Simulation summary

Q: What does HSE06 hybrid DFT give for monoclinic FrGaS2 (space group C2/c)?
A: The calculated smallest direct gap is 4.023 eV.

Q: What does SCAN+rVV10 give for the (110) face of tetragonal HfZrAuAg (space group P4mm) (7.3 Å thick film)?
A: The work function is 4.38 eV.

Q: What does PBEsol+DMFT give for the (10-10) surface of Ta2RuAl3 (space group P63/mmc) (4.4 Å film)?
A: The largest lasting moment of a d shell in the paramagnet is 0.079 μB, the largest instantaneous moment of a d shell is 1.445 μB and the mass enhancement of the quasiparticles is 1.032.

Task: estimate the r2SCAN+rVV10+SOC result for the (11-20) face of rhombohedral Mg2Pb2SnS5 (space group R3m) (7.9 Å thick film) (remark: doubtful: it includes the strain energy of another functional's geometry).
Answer: surface energy 0.44 J/m2

Q: What does HSE06 hybrid DFT give for the (001) face of antiperovskite Sr3GeO (space group Pnma) (14.1 Å thick film)?
A: The ionization energy is 1.84 eV.

Q: What does r2SCAN meta-GGA give for the neutral P vacancy (VP) (site 4 of 4) in monoclinic InAl7P4As4 (space group Pm) (cell size N_atoms = 32) (remark: doubtful)?
A: The calculated widest gap near the Fermi level is 0.365 eV.

Q: What does r2SCAN meta-GGA give for the (110) face of cubic YbIr (space group Pm-3m) (9.3 Å thick film)?
A: The mean distance to the nearest neighbour is 2.832 Å, the distance between the film's outermost nuclei is 7.411 Å and the shortest distance between two atoms is 2.769 Å.

Q: What does rev-vdW-DF2 give for a Hf substitutional on Zr (HfZr) in hexagonal Zr3Au3Cu2 (space group P-62m) (1-in-9 replacement) (remark: doubtful: it includes the strain energy of another functional's geometry)?
A: The substitution energy is 0.02 eV.

Q: What does DFT-LDA give for the (11-20) surface of MnPtGe (space group P-6m2) (10.6 Å film)?
A: The density of states within about 0.2 eV of the Fermi level is 0.609 states/eV per atom, the spin polarisation near the Fermi level is -27.84 % and the largest spin moment on one atom is 3.438 μB.

Q: What does DFT (PBEsol) give for the neutral Pd vacancy (VPd) in rhombohedral BaSrPdAl (space group R3m) (cell size N_atoms = 28)?
A: The density of states within about 0.4 eV of the Fermi level is 0.929 states/eV per atom.

Q: What does r2SCAN meta-GGA give for a Sr substitutional on Ba (SrBa) in tetragonal Ba2IrGaN (space group P4/mmm) (1-in-12 replacement)?
A: The lattice constant a is 5.838 Å, the lattice constant c is 3.748 Å, the mean distance from the doped site to its 2 nearest neighbours is 2.825 Å and the change in volume per atom is -1.076 %.

Q: What does r2SCAN+SOC give for the neutral Ba vacancy (VBa) in tetragonal BaMg2P2 (space group I4/mmm) (supercell size: 45 atoms, reference: pure elements)?
A: The formation energy is 5.07 eV.